DFT results

We ran r2SCAN on Au3Hf2Mg (P4/mmm) (at 5 gigapascals) and found that its relative change in volume ΔV/V0 is -3.853 %.
When CdCl2-type magnesium chloride (strained +3.6% in shear between [1-100] and [11-20]) is calculated with HSE06+D3, the computed lowest direct bandgap is 7.028 eV, the E_strain is 2.466 meV per atom and the shearing stress is 0.958 GPa. Experimentally, unstrained MgCl2 (R-3m) has a band gap of 9.2 eV.